First-principles data

According to r2SCAN, amorphous Ge–Se (40 at.% Ge and 60 at.% Se) (remark: a learned potential made the glass) has a static dielectric constant ε0 of 13.0.